Q: What does r²SCAN+rVV10 with HSE06 band edges give for tetragonal IrO2(101) on tetragonal MgGeAs2(101) (remark: this method failed a lab check: a barrier's change between two metals on one substrate)?
A: The electron barrier is 0.80 eV and the hole barrier is 0.71 eV.